{"formula": "Zr2FeIr2CoGa2", "sg": "P-4m2", "xc": "HSE06", "formation energy [eV/atom]": -0.67}
{"formula": "Hf2NbS5Te", "sg": "P3m1", "xc": "MACE-MPA-0 (machine-learned potential)", "remark": "doubtful: it includes the strain energy of another functional's geometry", "formation energy [eV/atom]": -1.20}
{"formula": "trigonal C2 Cs1 Pt1 Rb1", "sg": "No. 156", "xc": "PBEsol", "formation energy [eV/atom]": -0.03}
{"formula": "Co3GeTe2", "sg": "P63/mmc", "xc": "rev-vdW-DF2", "formation energy [eV/atom]": -0.15}